Ag5 Ba2 Lu1 S6 (C2/m); r²SCAN; electron effective mass: 0.52 m0
Co1 Fe1 O7 P2 (P1); HSE; theoretical electronic band gap: 3.7 eV